DFT results

DFT-r2SCAN gives P substituting for Si at the coincidence interface of C54 TiSi2(001) with Ta-terminated WC-type TaN(0001) (one solute atom per 1.38 nm², matched at 7:19 surface cells, rotated by 4.2°, TaN strained by -1.2% and -1.8%, with a the shortest axis and c the longest) (remark: not checked against measurements; an idealized interface, with no sites tried inside the TaN; the host has moments that may be an artifact; the conductor would break within itself first) a segregation energy at the TaN fracture surface relative to substitutional solute in bulk TiSi2 (negative if favourable) of -1.59 eV.
DFT-r2SCAN predicts that Al substituting for Ti at the coincidence interface of C54 TiSi2(001) with bcc Ta(110) (one solute atom per 1.18 nm², matched at 6:15 surface cells, rotated by 10.7°, Ta strained by 1.6% and 0.2%, with a the shortest axis and c the longest) (remark: not checked against measurements; an idealized interface, with no sites tried inside the Ta; the conductor would break within itself first) has a surface segregation energy of the solute from a substitutional site in bulk TiSi2 to the Ta fracture surface, negative when segregation is favorable of -2.10 eV.
DFT-r2SCAN gives substitutional Mo on the Si site at the coherent C54 TiSi2(001)/O-terminated α-quartz SiO2(0001) interface (one solute atom per 0.59 nm², matched at 1:1 surface cells, rotated by 0.1°, SiO2 strained by -2.9% and -3.4%, with a the shortest axis and c the longest) (remark: not checked against measurements; an idealized interface, with no sites tried inside the SiO2; may not be fully relaxed; the host has moments that may be an artifact; the conductor would break within itself first; the fracture surfaces are metastable; the bare oxygen-rich face may have a lower form) a free-surface segregation energy from a substitutional site in bulk TiSi2 (negative if bound), solute on the TiSi2 fracture surface of -1.50 eV.